First-principles data

According to DFT (r2SCAN), a (110) slab of tetragonal Al<sub>2</sub>CoCu (space group P4/mmm) (t<sub>film</sub> = 6.0 Å) has a mean density of states in a window of roughly ±0.2 eV centred on E<sub>F</sub> of 0.591 states/eV per atom.
At the DFT-PBE level, the (0001) surface of Pt2Ga3 (space group P-3m1) (15.7 Å film) (remark: doubtful) shows a mean density of states in a window of roughly ±0.2 eV centred on E<sub>F</sub> of 0.214 states/eV per atom.
According to DFT-PBE, monoclinic ordered Ta<sub>0.5</sub>Nb<sub>0.5</sub>W (space group P2/m) has a mean density of states in a window of roughly ±0.4 eV centred on E<sub>F</sub> of 0.689 states/eV per atom.
At the PET-OMat-S+D3(BJ) (machine-learned potential) level, a two-dimensional structure of 3R-MoSSe (space group R3m) (1L) shows a cleavage energy of 0.54 J m-2.
At the SevenNet-l3i5 (machine-learned potential) level, monoclinic MgZnCdO<sub>3</sub> (space group Cm) shows a shear modulus (VRH average) of 34.15 GPa, a Hill Young's modulus E<sub>H</sub> of 92.94 GPa, a highest Γ-point phonon frequency of the simulation cell of 559.1 cm⁻¹ and an alloy formation enthalpy from the Cm parent compounds MgZn<sub>2</sub>O<sub>3</sub> and MgCd<sub>2</sub>O<sub>3</sub> of -1.982 meV/atom.
According to HSE06@PBE, a two-dimensional structure of monoclinic Sn<sub>2</sub>GeS<sub>2</sub>Se<sub>4</sub> (space group Cm) (1L) (remark: doubtful) has an ionization energy of 6.20 eV.
As measured, SnSe (Fm-3m) has a = 6.02 Å (cF8). As measured, SnSe (Pnma) has a density of 6.179 g/cm³. According to DFT-PBEsol, rocksalt SnSe has a lattice parameter a of 5.941 angstrom, a calculated density of 6.263 g/cm^3, a mean NN distance of 2.970 angstrom and an average distance from Se to its 6 nearest neighbors of 2.970 angstrom.
According to EAM (force field), cubic Fe<sub>3</sub>Ag (space group Pm-3m) has an average volume per atom of 13.8 A^3/atom.
According to DFT (r2SCAN), a (010) slab of orthorhombic ordered Zr<sub>0.5</sub>Ti<sub>0.5</sub>O<sub>2</sub> (space group P2<sub>1</sub>2<sub>1</sub>2) (t<sub>film</sub> = 7.7 Å) (remark: doubtful: it includes the strain energy of another functional's geometry) has a surface energy per unit area of 1.41 J m-2.
When CsPbI3 (P4/mbm) is measured, a = 8.827, c = 6.299 Å (β, tetragonal perovskite, high-temperature phase). At the DFT-PBE level, tetragonal CsPbI<sub>3</sub> (space group P4/mbm) shows a lattice parameter a of 8.835 angstrom, a c-axis lattice parameter of 6.507 angstrom, a calculated density of 4.713 g/cm^3, a mean NN distance of 3.386 angstrom and an average distance from Pb to its 6 nearest neighbors of 3.239 angstrom.
According to DFT-PBEsol, a (001) slab of α-NaVO<sub>3</sub> (t<sub>film</sub> = 11.1 Å) has a CBM depth below vacuum of 3.87 eV.
In the lab, Na3Sb (hexagonal, P63/mmc) shows an electron affinity of 2.5 eV (n-type photocathode). At the PBE+D3(BJ) level, a (0001) slab of hexagonal Na<sub>3</sub>Sb (t<sub>film</sub> = 9.5 Å) shows a CBM depth below vacuum of 2.23 eV.
According to DFT-PBE, a Sn atom occupying an In lattice site in orthorhombic InGaAsBi (space group Pmm2) (25% Sn substitution) has a lattice parameter a of 4.446 angstrom, a b-axis lattice constant of 4.494 angstrom, a c-axis lattice parameter of 6.389 angstrom, a mean distance between the dopant and its 4 nearest neighbours of 2.856 angstrom and a volume change per atom of 1.416 %.
At the rev-vdW-DF2 level, an O atom occupying a F lattice site (1-fold site) in tetragonal SnF<sub>4</sub> (space group I4/mmm) (25% O doping, +0.8% biaxial strain in the (001) plane) (remark: doubtful: differences from other cells or methods may come from unequal k-meshes, smearings or other settings) shows a largest atomic spin magnetic moment of 0.755 Bohr magnetons.
According to PET-OMAD-S (machine-learned potential), a (010) slab of orthorhombic ZrSn<sub>2</sub> (space group Fddd) (t<sub>film</sub> = 12.1 Å) has a surface energy per unit area of 1.26 J m-2.
According to RPBE, a neutral vacancy on the O sublattice (next to 1 W) in tetragonal WO<sub>3</sub> (space group P4/nmm) (32-site supercell) (remark: doubtful) has a total spin moment m<sub>s</sub> of the cell of 0.430 Bohr magnetons and a largest atomic spin magnetic moment of 0.130 Bohr magnetons.
According to PET-MAD-S 1.6 (machine-learned potential), the (110) surface of zinc-blende CuCl (space group F-43m) (9.4 Å film) has a surface energy per unit area of 0.06 J m-2.
At the DFT-PBEsol level, SrPdPt (space group Imma) shows an average volume per atom of 19.6 A^3/atom.
According to PET-OMAD-S (machine-learned potential), InBN2 (space group P3m1) has an average volume per atom of 10.5 A^3/atom.
According to DFT-PBE, the (010) surface of TiIrO4 (space group Cmmm) (13.0 Å film) has a vacuum work function of 5.96 eV.
At the AM05 level, monoclinic Be<sub>2</sub>Ge<sub>2</sub>As<sub>3</sub>P (space group Pm) (remark: doubtful: it includes the strain energy of another functional's geometry) shows an alloy formation enthalpy from the R3m parent compounds BeGeAs<sub>2</sub> and BeGeP<sub>2</sub> of 1.939 meV/atom.
According to GFN1-xTB (tight binding), orthorhombic NbMoWReS<sub>8</sub> (space group Pmm2) (remark: doubtful: it relaxed to a cell whose proportions differ from the given one's by over 8%) has a mean density of states in a window of roughly ±0.4 eV centred on E<sub>F</sub> of 0.499 states/eV per atom and a highest Γ-point phonon frequency of the simulation cell of 399.4 cm⁻¹.
At the MACE-MPA-0 (machine-learned potential) level, Ni2GaAs (space group Pmn21) shows a bulk elastic modulus of 111 GPa.
According to DFT (LDA), monoclinic Ge<sub>2</sub>Sb<sub>2</sub>Se<sub>2</sub>Te<sub>3</sub> (space group Cm) has a calculated electronic band gap of 0.00 eV.
According to DFT-PBE, a (0001) slab of dhcp Co (t<sub>film</sub> = 18.2 Å) has a mean density of states in a window of roughly ±0.2 eV centred on E<sub>F</sub> of 0.881 states/eV per atom, a spin polarization near the Fermi level of -64.65 % and a largest atomic spin magnetic moment of 1.767 Bohr magnetons.
At the DFT (r2SCAN) level, a N atom occupying an O lattice site in rutile-type SiO<sub>2</sub> (1 in every 16 substituted) shows a total spin moment m<sub>s</sub> of the cell of 0.999 Bohr magnetons.
According to DFT-PBEsol, HfZrTi2O8 (space group Pm) (remark: doubtful: it includes the strain energy of another functional's geometry) has an alloy formation enthalpy from the P21/m parent compounds ZrTiO<sub>4</sub> and HfTiO<sub>4</sub> of 0.271 meV/atom.
At the DFT (r2SCAN) level, a (11-20) slab of hexagonal TaPbSe<sub>2</sub> (space group P-6m2) (t<sub>film</sub> = 7.0 Å) shows a vacuum work function of 4.41 eV.
At the WC level, ScBiAlGaO6 (space group R3) shows an average volume per atom of 11.0 A^3/atom.
At the DFT (r2SCAN) level, a (111) slab of L12-ordered Au<sub>3</sub>Ag (t<sub>film</sub> = 9.4 Å) shows a mean NN distance of 2.894 angstrom, a film thickness t from the outermost nuclear positions of 7.207 angstrom and a smallest interatomic separation of 2.887 angstrom.
Experimentally, the (110) surface of GaAs (F-43m) has a surface energy of 0.86 J/m² (zinc-blende, (110) face). According to DFT (LDA), a (110) slab of zincblende GaAs (space group F-43m) (t<sub>film</sub> = 10.0 Å) has a surface energy per unit area of 0.82 J m-2.
According to DFT (LDA), a (110) slab of tetragonal Ti<sub>2</sub>NbN<sub>3</sub> (space group I4/mmm) (t<sub>film</sub> = 6.4 Å) has a mean density of states in a window of roughly ±0.2 eV centred on E<sub>F</sub> of 0.463 states/eV per atom.